{"compound": "fourth intermediate in the aqueous cleavage of the Zr-O bond of Zr(OH)3-OZr(OH)3 (a cluster model of ZrO2) by H3PO4", "system": "no further explicit waters, etchant at 1 mol/L, a path on which the metal first binds the new group; at this point: with the bond whole and a new group other than water on the metal", "method": "ωB97M-V/SMD//B3LYP-D4", "Zr-O Wiberg bond order (bond to the leaving group)": 0.53, "intrinsic atomic orbital charge on the central Zr [e]": 1.82, "intrinsic atomic orbital charge on the leaving O [e]": -0.80}
{"compound": "TS3 (Zr(OH)₂F-OZr(OH)₃ + HF, Zr–O cleavage path, ZrO₂ cluster model, aq.)", "system": "3 further explicit waters, etchant at 1 mol/L, a path on which the metal first binds the new group; at this point: Zr-O breaks", "method": "ωB97M-V/SMD//B3LYP-D4", "Zr-O Wiberg bond order (bond to the leaving group)": 0.05, "intrinsic atomic orbital charge on the central Zr [e]": 1.85, "intrinsic atomic orbital charge on the leaving O [e]": -0.84}
{"compound": "hydrolytic transition state of the Zr-O bond of cluster Zr(OH)₃-OZr(OH)₃ (ZrO₂ model) in water", "system": "no further explicit waters, etchant at 1 mol/L, hydrolysis; at this point: Zr-O breaks", "method": "ωB97M-V/SMD//B3LYP-D4", "Zr-O Wiberg bond order (bond to the leaving group)": 0.09, "intrinsic atomic orbital charge on the central Zr [e]": 1.81, "intrinsic atomic orbital charge on the leaving O [e]": -0.81}
{"compound": "second intermediate formed when H₂O₂, without breaking its O-O bond, cleaves the Zr-O bond of Zr(OH)₂F-OZr(OH)₃ (cluster model of ZrO₂) in water", "system": "3 further explicit waters, etchant at 1 mol/L, a path on which the metal first binds the new group; at this point: with the bond whole and a new group other than water on the metal", "method": "ωB97M-V/SMD//B3LYP-D4", "Zr-O Wiberg bond order (bond to the leaving group)": 0.91}
{"compound": "second intermediate of Zr-O bond breaking in the aqueous etching of ZrO₂ by H₃PO₄ (modeled with the Zr(OH)₃-OZr(OH)₃ cluster)", "system": "3 further explicit waters, etchant at 1 mol/L, a path on which the metal first binds the new group; at this point: with the bond whole and a new group other than water on the metal", "method": "ωB97M-V/SMD//B3LYP-D4", "Zr-O Wiberg bond order (bond to the leaving group)": 0.46}